ordered Cd0.125Zn0.875Te (R3m), -1% biaxial strain parallel to (0001) | GGA-PBE | relative change in the (0001) interplanar spacing 0.597 %
ordered Sn0.5Si0.5O2 (Pmn2_1), -2.4% biaxial strain parallel to (001) | rigid-ion Morse (force field) | ΔE vs. the undeformed cell 14.97 meV per atom | average in-plane normal stress (+ tensile, − compressive) -10.10 GPa